According to r²SCAN+rVV10, CaIn2Bi [P4/mmm] has a magnetic moment of 0.0 μB/atom.